First-principles data

When Cr3V2 (I4/mmm) (biaxially strained by +0.5% in the (110) plane) is calculated with MACE-MPA-0 (machine-learned potential), the lowest optical phonon at the zone centre (negative if imaginary) is 134.6 cm⁻¹.
We ran SCAN+rVV10 on ordered Sn0.2Si0.3Ge0.5 (R3m) (remark: doubtful: it includes the strain energy of another functional's geometry) and found that its formation energy is 0.10 eV/atom.
We ran r2SCAN meta-GGA on L12 InAg3 (+0.5% uniaxial deformation along [111]) (remark: doubtful: the k-mesh, or the interpolation on it, may be too coarse) and found that its lowest optical phonon at the zone centre (negative if imaginary) is 88.83 cm⁻¹.
We ran WC on ZnHf2N (P63/mmc) (external pressure of 6 GPa) and found that its density of states within about 0.2 eV of the Fermi level is 0.419 states/eV per atom.
When ordered Sc0.25Ga0.25Al0.5N (P3m1) is calculated with DFT-LDA, the mean electron effective mass is 0.91 m_e.
When Ru2TaZr (P4/mmm) is calculated with r²SCAN+SOC, the density of states within about 0.2 eV of the Fermi level is 0.781 states/eV per atom and the mean Fermi velocity is 3.867 10⁵ m/s.
When Sn2GeSe6 (R-3) is calculated with rVV10, the volume is 25.9 Å³/atom.
We ran HSE06 hybrid DFT on MgY2Al7 (P-4m2) and found that its calculated band gap is 0.00 eV.